DFT results

Crystal; Symmetry; Theory; 900 K thermoelectric power (TEP) without doping [uV/K]
HgAs₂O₆; P3̄1m; r2SCAN with spin–orbit coupling; -473